Calculated properties

Calculations on the lead hafnium niobium oxide Pb3HfNb2O9 in Cmmm ((100) plane strained biaxially by +2%) with PET-MAD-S 1.6 (machine-learned potential) yield an energy relative to the unstrained structure of 9.862 meV per atom and a mean in-plane stress (negative in compression) of 5.584 GPa.
With AM05, we obtain for In3P2As in C222 (under uniaxial strain of +1% in the [010] direction) (remark: doubtful: the gap is so narrow that the bands may be crossed or inverted) a calculated E_g^dir of 0.136 eV.